crystal; space group; functional; result
TiV2O4 (titanium vanadium oxide); Imma, orthorhombic; r2SCAN+U; ΔEf -2.63 eV atom⁻¹
Ca2Ga2SiO8H2; I-42m, tetragonal; DFT-r2SCAN; "ρ 3.53 g/cc; formation energy with respect to competing phases -1 meV per atom; cohesive energy per atom 5.28 eV atom⁻¹"